First-principles data

tau-boride Co₂₀Al₃B₆, substitutional Br impurity at the B site, 1 of 6 replaced by optB88-vdW (remark: doubtful) => net spin moment of the cell 16.09 μB